Calculated properties

Q: What does r²SCAN+rVV10 give for polar orthorhombic (Pca21) Hf0.5Zr0.5O2 with Y on 6.25% of the cation sites, Ti on 3.12% of the cation sites and compensating vacancies on 1.56% of the O sites (stress-free, one quasi-random Zr15Hf14Y2TiO63 cell)?
A: The volumetric mass density is 7.835 g cm⁻³ and the effective phonon frequency of the polar modes is 295 cm⁻¹.